{"formula": "Al(acac)(CH₃)/Ru(101̄5)", "case": "acac: acetylacetonate", "xc": "rev-vdW-DF2", "remark": "some starts fell apart, so it may be short-lived", "nearest surface Ru distance from adsorbate Al [angstrom]": 2.54, "nearest surface Ru distance from adsorbate C [angstrom]": 2.23, "nearest surface Ru distance from adsorbate O [angstrom]": 2.15, "intramolecular Al–C bond length of the adsorbed species [angstrom]": 2.02, "longest C–C bond in the adsorbed species [angstrom]": 1.51, "intramolecular Al–O bond length of the adsorbed species [angstrom]": 1.85}
{"formula": "Al(N(CH₃)₂)2F adsorbed on a (100)-oriented, aluminum-terminated RuAl substrate", "xc": "rev-vdW-DF2", "nearest surface Ru distance from adsorbate Al [angstrom]": 2.50, "shortest adsorbate-surface Al-Al bond length [angstrom]": 2.59, "nearest surface Al distance from adsorbate N [angstrom]": 2.13, "nearest surface Al distance from adsorbate F [angstrom]": 1.90, "intramolecular Al–N bond length of the adsorbed species [angstrom]": 1.94, "longest C–N bond in the adsorbed species [angstrom]": 1.48}